DFT results

According to r2SCAN, BaAuIn2Ga (I4mm) has an ε2 at 3 eV excluding the intraband (Drude) term of 12 and an ε2 at 5 eV excluding the intraband (Drude) term of 5.2.